Computed values

With PBEsol on HSE06 geometries, we obtain for the point defect Ti<sub>Zr</sub> in monoclinic ZrO<sub>2</sub> (P2<sub>1</sub>/c, No. 14) (charge -2, spin 1, about C1 symmetry, nucleus: Zr with 7 O at 1.98 to 2.32 Å, 3.93 Å from the atom with the most spin) (remark: hardly checked against measurements for such a metal; the isotropic part is numerically unsure by about 3 MHz; the isotropic part lacks core polarization) a ⁹¹Zr isotropic hyperfine coupling constant of 2.14 MHz.